First-principles data

Task: estimate the PBEsol on HSE06 geometries result for the fluorine-fluorine pair (F_{O}–F_{O}) in rutile TiO2 (charge 0, spin 1, about C2 symmetry, nucleus: Ti with 6 O at 1.87 to 2.03 Å, 2.87 Å from the atom with the most spin, mean of 2 alike) (remark: not checked against measurements).
Answer: quadrupole coupling constant eQV_zz/h for titanium-47 22.3 MHz

Q: What does PBEsol on HSE06 geometries give for the fluorine-titanium pair (F_{O}–Ti_{Hf}) in zircon-type HfSiO4 (charge -1, spin 1, about Cs symmetry, nucleus: Ti with 7 O at 2.11 to 2.36 Å, part of the defect and with the most spin) (remark: not checked against measurements; the sign means little, as η is near 1)?
A: The quadrupole coupling constant eQV_zz/h for titanium-47 is 40.5 MHz.